DFT results

Task: estimate the r2SCAN meta-GGA result for ScInS₂ in R3m.
Answer: CBM effective mass 0.37 mₑ

Q: What does mTASK give for YCuSnS₃ in P2₁/m?
A: The CBM effective mass is 0.53 mₑ.